Calculated properties

interstitial O near the a-HfO$_2$/a-In$_3$GaZn$_2$O$_8$ interface (site 4.3 Å deep on the a-In$_3$GaZn$_2$O$_8$ side of interface 2, coordination 1 In + 2 O for q = +2, 3 In + 1 Zn for q = -2) was studied in r2SCAN (remark: one site in one model; one charge is only metastable; the glass itself may hold the carrier; its depth differs with its charge; the same calculation in HSE06 missed its lab check), where its +1/0 CTL referenced to the VBM of amorphous In$_3$GaZn$_2$O$_8$ equals -0.44 eV. Within TASK, near-interface N_O plus H in an a-Al$_2$O$_3$/a-In$_3$GaZn$_2$O$_8$ stack (6.9 angstroms inside the In$_3$GaZn$_2$O$_8$ (amorphous) from interface 1) (remark: one site in one model; one charge is only metastable; the glass itself may hold the carrier; its depth differs with its charge; the same calculation in HSE06 missed its lab check) is found to have a +2/+1 CTL referenced to the VBM of amorphous In$_3$GaZn$_2$O$_8$ of -0.07 eV.